Ti₃SiO₈ in Cmmm, No. 65 by MACE-MPA-0 (machine-learned potential) => volume 9.9 Å³/atom
RuTaTe4 in P2/m by rev-vdW-DF2 => density of states within about 0.2 eV of the Fermi level 0.458 states/eV per atom